First-principles data

TASK on r2SCAN geometries run on Si:Sb (Fd-3m, [Sb] = 7.7×10²⁰ cm⁻³, 1.56% of Si sites), non-SOC calculation, ordered array of neutral impurities, host at its undoped r2SCAN lattice constants (remark: not checked against measurements) finished: free-electron-to-donor ratio n/ND = 1
r2SCAN+rVV10 on rescaled PBEsol geometries run on Ir (Fm-3m), (701) surface, unreconstructed, vicinal to (100) (remark: not checked against measurements) finished: surface formation energy = 3.65 J/m²
r2SCAN run on Σ5 (210)[001] symmetric tilt grain boundary in rock-salt MgO (remark: from thin grains and few k-points, so it can be tenths of an eV off) finished: highest occupied level relative to the bulk VBM = 0.03 eV, E_LUL − E_CBM,bulk = -1.40 eV
PBE0-D3(BJ)//ωB97X-D3(BJ) run on gas-phase dissociative electron attachment e⁻ + Mg(NH2)(NEtMe) → Mg(NH2)⁻ + NEtMe (remark: not checked against measurements) finished: Eth (thermochemical, 0 K) = 1.76 eV
HSE06-D3(BJ)//r2SCAN+rVV10 run on Si0.5Ge0.5(100)-(2×1) slab with one H adsorbed on each atom of the surface dimers, reaction Si-H* + SiH3Me → Si-SiH2Me* + H2 (SiH3Me = methylsilane), supercell area of 1.22 nm² (remark: r2SCAN+rVV10 missed its lab check on barriers; one random arrangement of the alloy; other bonds change too) finished: activation energy from the adsorbed state = 2.16 eV, energy of the transition state with respect to the separated reactants = 1.79 eV
r2SCAN-D4//ωB97X-D3(BJ) run on gas-phase dissociative ionization e⁻ + ZnMe(NMe2) → ZnMe⁺ + NMe2 + 2 e⁻ (remark: not checked against measurements) finished: Eth (thermochemical, 0 K) = 10.19 eV
transition-state theory on rev-vdW-DF2//r2SCAN+rVV10 run on bare (110) face of molybdenum, reaction Mo(C6H6)2 → C12H11Mo* + H* (by C-H scission) at a full inhibitor layer of acetic acid (bound by AcOH → C2H3O* + O* + ½ H2; 3.9 per nm²), lateral cell area 1.54 nm², under 10 Pa of gas (remark: not checked against measurements; a structure isn't fully relaxed; assumes that the H is carried off; the top may be a constrained point on the way into the layer; with estimated vibrations) finished: log10 of the net rate per site in s⁻¹ at 150 °C, for this reaction in the absence of competing ones = -16.6, log10 of the net rate per site in s⁻¹ at 250 °C, for this reaction in the absence of competing ones = -13.6, log10 of the net rate per site in s⁻¹ at 350 °C, for this reaction in the absence of competing ones = -11.5
r2SCAN run on InGaZnO4 (amorphous, low density, 5.53 g/cm³), O atom (neighbours Ga at 1.85 Å (which has 3 O), Ga at 1.86 Å (5 O), Zn at 2.00 Å (4 O); 2.99 Å from the defect) at an O vacancy (charge +1; the missing O was bonded to 1 In and 2 Ga; nearest metals Ga at 1.7 Å, In at 2.2 Å, Ga at 2.5 Å, Zn at 3.0 Å and Ga at 3.5 Å) (remark: a learned potential made the glass; it may ionize in a larger cell; this form is never the stable one in HSE06) finished: s contribution to the local spin moment in the PAW sphere = 0.005 electrons, atomic p spin population (PAW sphere) = 0.053 electrons